bare Ru(0001) versus methylated amorphous SiO2 (a model of SiOCH), with 2.8 Si-CH3 and 1.4 OH per nm², initial uptake of tricarbonyl(2,3-dimethylbutadiene)ruthenium with no inhibitor, precursor at 10 Pa | transition-state theory on r2SCAN+rVV10 (no better than guessing on published processes) (remark: this method missed its lab check on sticking probabilities; first steps on ideal surfaces, not a film's selectivity; one patch of a glass that a learned potential made; the slab may have a lower form; this approach missed its lab check on selectivity; uptake on Ru(0001) may be too high; uptake on SiOCH may be too low) | log10 of the ratio of the uptake rate on Ru(0001) to that on SiOCH at 150 °C 13.3